rhombohedral La$_{3}$InO (space group R-3m), Ge-on-In substitution, site fraction 1/7
functional: DFT (PBEsol)
electronic density of states near the Fermi level (within about 0.4 eV): 0.731 states/eV per atom

Zr4PtCu (space group P4/mmm), Au substituting for Pt, 1 in 4
functional: PET-OMat-S (machine-learned potential)
energy of substitution: 1.0 eV

trigonal LaZn$_{2}$As$_{2}$ (space group P-3m1)
functional: HSEsol
electronic density of states near the Fermi level (within about 0.2 eV): 0.307 states/eV per atom

GST124, 2D slab
functional: hybrid DFT (HSE06)
remark: doubtful
ionization potential (IP): 5.4 eV

MgTiO3 (space group P-1), (010) surface, 9.7 Å film
functional: hybrid DFT (HSE06)
ionization potential (IP): 8.4 eV

tetragonal Nb$_{5}$AlSn$_{2}$ (space group I4/mcm), (101) slab, slab thickness = 11.6 Å
functional: r2SCAN+SOC
remark: doubtful: it includes the strain energy of another functional's geometry
surface energy σ: 1.9 J m-2

Hf3Ti2VN6 (space group P3m1), Mo substituting for V, 1 in 4
functional: DFT (PBEsol)
electronic density of states near the Fermi level (within about 0.4 eV): 0.396 states/eV per atom

TiHg (space group P4/mmm)
functional: WC
electronic density of states near the Fermi level (within about 0.2 eV): 1.089 states/eV per atom
Fermi-surface average of v$_{F}$: 3.369 10⁵ m/s
spin polarization near the Fermi level: -18.05 %
largest local spin magnetic moment μ$_{spin}$: 0.557 μB